α-cristobalite SiO2(101) with 4.9 single silanols per nm², reaction O-H* + AsCl3 → O-AsCl2* + HCl (first ligand exchange), 1.63 nm² cell by HSE06-D3(BJ)//r2SCAN+rVV10 -> computed HOMO–LUMO gap of the thin slab before reaction (including surface states) 7.75 eV, energy of the slab's highest occupied state with respect to vacuum prior to reaction -9.19 eV, E_LUMO of the slab vs. vacuum (before the step) -1.44 eV, computed E_gap (thin slab, incl. surface states, TS) 4.13 eV, computed E_LUMO − E_HOMO of the thin slab after the step (surface states counted, any volatile product removed) 6.21 eV, highest occupied orbital energy E_HOMO of the reacted slab (vacuum level at zero, any gaseous product desorbed) -8.39 eV